Simulation summary

compound & symmetry & case & measured & functional & remark & work function φ [eV] \\
\hline
InSb-IV & Cmcm & (110) surface, 4.3 Å thick film & InSb (F-43m): work function 4.75 eV (single crystal, (110) face, n-type) & r²SCAN+rVV10 & doubtful: the cells may differ in a second way, such as a distortion that only some of them made, so their differences needn't come from the stated change & 4.8 \\
Nb$_2$TiSe$_6$ & - & $\mathrm{Cl_{Se}}$ center (next to 1 Nb and 2 Ti) in a sheet, 1 in every 18 substituted & - & HSE12+SOC & - & 5.2 \\
Ta$_2$S & - & vanadium incorporated on the Ta sublattice (13-fold site) in a sheet, V doping level: 25% & - & DFT-PBEsol & doubtful & 4.5 \\
Zr$_4$TiIn$_3$ & I4/mmm & (100) surface, 8.7 Å thick film & - & DFT-PBEsol & - & 3.9 \\